Calculated properties

hexagonal NbVN2 (P-6, no. 174) | r2SCAN meta-GGA | average DOS within approximately ±0.4 eV of the Fermi level: 0.141 states/eV per atom
orthorhombic FeBi (Cmcm, no. 63) | DFT (PBE) (remark: not the ground state) | average DOS within approximately ±0.4 eV of the Fermi level: 1.122 states/eV per atom | largest on-site spin moment: 2.076 μB
cubic ruthenia (Pa-3, no. 205), at 3 GPa | LAK | average DOS within approximately ±0.4 eV of the Fermi level: 0.492 states/eV per atom
hexagonal CuCo2 (P-6m2, no. 187), on the lattice of RhCo2 | DFT (PBE) | average DOS within approximately ±0.4 eV of the Fermi level: 0.960 states/eV per atom | spin polarization around the Fermi energy: -63.91 % | largest on-site spin moment: 1.697 μB
hexagonal NbSeTe (P63mc, no. 186) | rVV10 (remark: doubtful) | average DOS within approximately ±0.4 eV of the Fermi level: 0.770 states/eV per atom
hexagonal ordered Ta0.5Nb0.5N (P-6m2, no. 187), P-6m2 order with 25% unlike pairs | DFT (PBE) | average DOS within approximately ±0.4 eV of the Fermi level: 0.186 states/eV per atom
cubic cobalt diselenide (Pa-3, no. 205), on the lattice of CoTe2 | PW91 | average DOS within approximately ±0.4 eV of the Fermi level: 0.498 states/eV per atom | spin polarization around the Fermi energy: 44.15 % | largest on-site spin moment: 1.057 μB
tetragonal YMn2Ge2C (P4/mmm, no. 123), spins ferromagnetic | r2SCAN meta-GGA | average DOS within approximately ±0.4 eV of the Fermi level: 0.478 states/eV per atom | spin polarization around the Fermi energy: -14.51 % | largest on-site spin moment: 2.646 μB
La3In4Ge (I4/mcm) | PBE+D3(BJ) | average DOS within approximately ±0.4 eV of the Fermi level: 0.579 states/eV per atom
orthorhombic MnFeNiO4 (Imma, no. 74), +1.6% uniaxial strain along [100], other dimensions held | DFT (PBEsol) | average DOS within approximately ±0.4 eV of the Fermi level: 0.338 states/eV per atom | spin polarization around the Fermi energy: 74.83 % | largest on-site spin moment: 3.177 μB | uniaxial stress (tension positive): 4.194 GPa
Al2NP (P3m1) | r2SCAN meta-GGA | average DOS within approximately ±0.4 eV of the Fermi level: 0.120 states/eV per atom
Ta4Co7Cu (C2/m) | r2SCAN meta-GGA | average DOS within approximately ±0.4 eV of the Fermi level: 1.223 states/eV per atom
trigonal Pb6O (P-31c, no. 163) | revPBE | average DOS within approximately ±0.4 eV of the Fermi level: 0.454 states/eV per atom
monoclinic TiMoCN (Cm, no. 8) | DFT-LDA | average DOS within approximately ±0.4 eV of the Fermi level: 0.389 states/eV per atom
orthorhombic VCoSi (Pnma, no. 62), -3% biaxial strain in the (001) plane | DFT (PBEsol) (remark: doubtful: the average over energy may be far from the value at the Fermi level itself, and can even change the other way) | average DOS within approximately ±0.4 eV of the Fermi level: 0.727 states/eV per atom
monoclinic FeCoPtNi (Pm, no. 6), -0.75% uniaxial strain along [100] | DFT (PBEsol) | average DOS within approximately ±0.4 eV of the Fermi level: 1.085 states/eV per atom | spin polarization around the Fermi energy: -40.56 % | largest on-site spin moment: 2.759 μB